DFT results

Compound  Space group  Case  Method  Result
GeSi3C3Sn  P3m1  In at the Ge position (In_Ge), site fraction 1/4  PBE+D3(BJ)  DOS near EF (about ±0.4 eV) 0.202 states/eV per atom
BaSr3F4Cl4  I4mm  -  DFT (PBE)  calculated bandgap 5.76 eV